Computed values

compound, system, functional, remark, result
clean monoclinic ZrO2(-111) slab, "Cl atom (bonded to Si; 1.9 Å above the adsorbate-free surface's top heavy atom) of intact adsorbed SiCl4, 0.75 nm⁻² coverage", PBEsol ΔSCF on r²SCAN+rVV10 geometries, "its lab check passed, but had no case like this; at best metastable, as a reacted form is lower", "EB(Cl 2p3/2) (adsorbate-free surface E_vac = 0, calibrated to one experimental line) 204.07 eV"
α-cristobalite SiO2 (101) with silanol number αOH = 4.9 nm⁻² (single silanols), "Cl atom (in Cl2Hf; bonded to Hf; accepting an H bond from O; one of 2 alike) of the adsorbed product of the step O-HfCl3* + H → O-HfCl2* + HCl (earlier: HfCl4 binds at O-H and loses Cl as HCl), 0.61 nm⁻² coverage", r²SCAN ΔSCF on r²SCAN+rVV10 geometries, "its lab check passed, but had no case like this; the product may have lower forms", "EB(Cl 2p3/2) (adsorbate-free surface E_vac = 0, calibrated to one experimental line) 204.34 eV"
amorphous Al2O3 with 7.2 F atoms/nm², "Cl atom (bonded to Si; one of 2 alike) of intact adsorbed SiHCl3, 0.90 nm⁻² coverage", r²SCAN ΔSCF on r²SCAN+rVV10 geometries, "its lab check passed, but had no case like this; one small patch, and a learned potential made the glass; the surface is metastable, as it has a lower form; at best metastable, as a reacted form is lower", "EB(Cl 2p3/2) (adsorbate-free surface E_vac = 0, calibrated to one experimental line) 206.56 eV"
bare (0001)-oriented β-Si3N4 surface, "Cl atom (bonded to Ta, and to Si of the surface; Cl-Ta 2.45 Å, Cl-surface Si 2.24 Å; one of 2 alike) of intact adsorbed TaCl5, 0.67 nm⁻² coverage", r²SCAN ΔSCF on r²SCAN+rVV10 geometries, "its lab check passed, but had no case like this; the surface is metastable, as it has a lower form; partly dissociated, with a bond stretched by over 18%", "EB(Cl 2p3/2) (adsorbate-free surface E_vac = 0, calibrated to one experimental line) 206.02 eV"
bare Pt(111) surface, "Cl atom (in Cl4Ta; bonded to Ta; one of 2 alike) of the adsorbed product of the step TaCl5 → TaCl4* + Cl*, 0.94 nm⁻² coverage", r²SCAN ΔSCF on r²SCAN+rVV10 geometries, "its lab check passed, but had no case like this; the program warned about the relaxation's electronic state; the product may have lower forms", BE(Cl 2p3/2) relative to the Fermi edge with single-line experimental calibration 197.97 eV
clean TiN(100), "Cl atom (bonded to W) of intact adsorbed WCl5, 0.86 nm⁻² coverage", r²SCAN ΔSCF on r²SCAN+rVV10 geometries, "its lab check passed, but had no case like this; a charge-transfer final state, so the main line may lie higher; may include a change of magnetic state", BE(Cl 2p3/2) relative to the Fermi edge with single-line experimental calibration 197.67 eV
bare Al(111) surface, "Cl atom (bonded to Ta, and to Al of the surface; Cl-Ta 2.50 Å, Cl-surface Al 2.32 Å; one of 2 alike) of intact adsorbed TaCl5, 0.91 nm⁻² coverage", PBEsol ΔSCF on r²SCAN+rVV10 geometries, "its lab check passed, but had no case like this", BE(Cl 2p3/2) relative to the Fermi edge with single-line experimental calibration 199.11 eV
fluorinated hexagonal (wurtzite) ZnO(10-10) with a surface F density of 11.9 nm⁻², "Cl atom (bonded to 2 Zn of the surface) of reacted SiMe3Cl (split into C3H9Si (on F) and Cl (on Zn)), 0.75 nm⁻² coverage", PBEsol ΔSCF on r²SCAN+rVV10 geometries, "its lab check passed, but had no case like this; the surface is metastable, as it has a lower form; other products may be lower", "EB(Cl 2p3/2) (adsorbate-free surface E_vac = 0, calibrated to one experimental line) 205.10 eV"
bare Ge(100) p(2×2) surface with tilted dimers, "Cl atom (bonded to Ge of the surface) of the adsorbed product of the step AlCl3 → AlCl2* + Cl*, 0.78 nm⁻² coverage", HSE06 ΔSCF on r²SCAN+rVV10 geometries, "its lab check passed, but had no case like this; the product may have lower forms", "EB(Cl 2p3/2) (adsorbate-free surface E_vac = 0, calibrated to one experimental line) 202.99 eV"
"hydroxylated hexagonal La2O3(0001), with 10.0 OH per nm²", "Cl atom (bonded to 3 La of the surface) of reacted Cl2 (split into 2 × Cl (on La)), coverage 0.83 per nm²", HSE06 ΔSCF on r²SCAN+rVV10 geometries, "its lab check passed, but had no case like this; one of several forms of this termination; the surface is metastable, as it has a lower form; other products may be lower; a little less sure, as it converged slowly", "EB(Cl 2p3/2) (adsorbate-free surface E_vac = 0, calibrated to one experimental line) 202.08 eV"
"p(2×2)-O/Ir(111) (0.25 ML, fcc hollow)", "Cl atom (bonded to Si, and to Ir of the surface) of intact adsorbed SiCl2, 0.98 nm⁻² coverage", RPBE ΔSCF on r²SCAN+rVV10 geometries, "its lab check passed, but had no case like this; a bond of the surface opens", BE(Cl 2p3/2) relative to the Fermi edge with single-line experimental calibration 198.73 eV
AlN(10-10) surface with every topmost Al capped by one OH and every topmost N by one H, "Cl atom (bonded to Mo; one of 2 alike) of intact adsorbed MoO2Cl2, 1.08 nm⁻² coverage", r²SCAN ΔSCF on r²SCAN+rVV10 geometries, "its lab check passed, but had no case like this; the surface is metastable, as it has a lower form", "EB(Cl 2p3/2) (adsorbate-free surface E_vac = 0, calibrated to one experimental line) 203.47 eV"
"Si0.5Ge0.5(100) with all dimers as OH–Si–Ge–H, alternating in orientation along the row", "Cl atom (bonded to Hf; one of 4 alike) of intact adsorbed HfCl4, 0.82 nm⁻² coverage", HSE06 ΔSCF on r²SCAN+rVV10 geometries, "its lab check passed, but had no case like this; one random arrangement of the alloy", "EB(Cl 2p3/2) (adsorbate-free surface E_vac = 0, calibrated to one experimental line) 204.12 eV"
non-crystalline Ta2O5 carrying 4.7 OH per nm² of surface, "Cl atom (no bond to the surface; accepting 3 H bonds from O) of reacted SiMe3Cl (split into C3H9Si (on O) and Cl (with no bond to the surface)), 0.79 nm⁻² coverage", PBEsol ΔSCF on r²SCAN+rVV10 geometries, "its lab check passed, but had no case like this; one small patch, and a learned potential made the glass; the surface is metastable, as it has a lower form; other products may be lower", "EB(Cl 2p3/2) (adsorbate-free surface E_vac = 0, calibrated to one experimental line) 202.15 eV"
bare Rh(111), "Cl atom (in Cl4W; bonded to W, and to Rh of the surface; one of 3 alike) of the adsorbed product of the step WCl5 → WCl4* + Cl*, coverage 1.01 per nm²", RPBE ΔSCF on r²SCAN+rVV10 geometries, "its lab check passed, but had no case like this; the product may have lower forms", BE(Cl 2p3/2) relative to the Fermi edge with single-line experimental calibration 198.71 eV
bare Ta(110) surface, "Cl atom (in ClW; bonded to W) of reacted WCl5 (split into ClW (on Ta) and 4 × Cl (on Ta)), 0.81 nm⁻² coverage", r²SCAN ΔSCF on r²SCAN+rVV10 geometries, "its lab check passed, but had no case like this; other products may be lower", BE(Cl 2p3/2) relative to the Fermi edge with single-line experimental calibration 198.21 eV
(2×2) adatom and rest-atom reconstruction of bare Si(111), "Cl atom (bonded to Si of the surface) of reacted SiMe3Cl (split into C3H9Si (on Si) and Cl (on Si)), 0.65 nm⁻² coverage", HSE06 ΔSCF on r²SCAN+rVV10 geometries, "its lab check passed, but had no case like this; the real surface's full reconstruction is left out; other products may be lower", "EB(Cl 2p3/2) (adsorbate-free surface E_vac = 0, calibrated to one experimental line) 203.72 eV"
bare monoclinic HfO2(-111), "Cl atom (in Cl4Nb; bonded to Nb) of reacted NbCl5 (split into Cl4Nb (on Hf and O) and Cl (on Hf)), coverage 0.76 per nm²", PBEsol ΔSCF on r²SCAN+rVV10 geometries, "its lab check passed, but had no case like this; other products may be lower", "EB(Cl 2p3/2) (adsorbate-free surface E_vac = 0, calibrated to one experimental line) 204.13 eV"
clean NiAl(110), "Cl atom (bonded to W, and to Al of the surface; Cl-W 2.72 Å, Cl-surface Al 2.27 Å) of intact adsorbed WOCl4, 1.08 nm⁻² coverage", r²SCAN ΔSCF on r²SCAN+rVV10 geometries, "its lab check passed, but had no case like this; partly dissociated, with a bond stretched by over 18%", BE(Cl 2p3/2) relative to the Fermi edge with single-line experimental calibration 198.36 eV
bare (010)-oriented β-Ga2O3 surface, "Cl atom (bonded to 2 Ga of the surface) of reacted TaCl5 (split into Cl4Ta (on Ga and O) and Cl (on Ga)), 0.73 nm⁻² coverage", HSE06 ΔSCF on r²SCAN+rVV10 geometries, "its lab check passed, but had no case like this; the surface is metastable, as it has a lower form; other products may be lower", "EB(Cl 2p3/2) (adsorbate-free surface E_vac = 0, calibrated to one experimental line) 205.53 eV"
amorphous HfO2 on monolayer WS2, added Cl atom (bonded to 2 Hf at 2.44 to 2.74 Å with an angle of 94°; 1.0 Å into the amorphous HfO2 from the interface) at an O dangling bond (backed by two Hf) with Cl in place of the O (charge 0; 1.0 Å into the amorphous HfO2 from the interface) in a stack, PBEsol ΔSCF on HSE06+D3(BJ) geometries, atoms' shifts narrowly missed their lab check; one small model of the interface, "Cl 2p3/2 binding energy referenced to the valence band maximum of monolayer WS2, single-line calibrated 197.60 eV"
clean GaAs(110), "Cl atom (bonded to Cl) of intact adsorbed Cl2, 0.74 nm⁻² coverage", HSE06 ΔSCF on r²SCAN+rVV10 geometries, "its lab check passed, but had no case like this; at best metastable, as a reacted form is lower; less sure, as electrons probably drifted into a level that the hole pulls down", "EB(Cl 2p3/2) (adsorbate-free surface E_vac = 0, calibrated to one experimental line) 201.54 eV"
clean (001) face of TiSi2 in the C54 structure, "Cl atom (in CH3Cl2Si; bonded to Si, and to Ti of the surface; one of 2 alike) of reacted SiMeCl3 (split into CH3Cl2Si (on Si and Ti) and Cl (on Ti)), 0.64 nm⁻² coverage", RPBE ΔSCF on r²SCAN+rVV10 geometries, "its lab check passed, but had no case like this; the thin slab distorts; the surface is metastable, as it has a lower form; other products may be lower", BE(Cl 2p3/2) relative to the Fermi edge with single-line experimental calibration 200.10 eV
clean In0.5Ga0.5As(110), "Cl atom (bonded to In of the surface) of reacted HCl (split into Cl (on In) and H (on As)), 0.69 nm⁻² coverage", r²SCAN ΔSCF on r²SCAN+rVV10 geometries, "its lab check passed, but had no case like this; the alloy is an ordered stand-in; other products may be lower", "EB(Cl 2p3/2) (adsorbate-free surface E_vac = 0, calibrated to one experimental line) 202.35 eV"